Simulation summary

## rhombohedral Ni8 O24 Ta1 Ti7 (R3, rhombohedral), double counting: following, kelvin: 600
r2SCAN+DMFT at 600 K results
sensitivity of the electrical resistivity to a factor-of-ten decrease in the assumed scattering rate: 49 %